First-principles data

BCo3Ni3P2 [#189]; r2SCAN meta-GGA; formation energy: -0.4 eV/atom
F2OTe [#76], gap: HSE06, wavelength: 589, thickness: 500; r²SCAN+rVV10; calculated Kane energy of the transition across the least direct gap: 1.24 eV
AlCuK2P2 [#84]; HSE06 hybrid DFT; calculated least direct gap: 2.67 eV; density: 2.51 g/cm³; energy above competing phases: 21 meV/atom
Mg(ClO4)2·4H2O [#12]; DD-r²SCANH; excess of the least direct gap over the band gap by DD-r2SCANH: 0.11 eV
Bi11Sb [P3m1]; r²SCAN+D4; net magnetic moment: 0.0 μB/atom
CSeTi2 [#194]; DFT (PBE); volume: 13 Å³/atom
aluminum niobate (AlNbO4) [#216]; r2SCAN meta-GGA; volume: 24 Å³/atom
As2BaCr2 [#139]; r²SCAN+rVV10; net magnetic moment: 0.0 μB/atom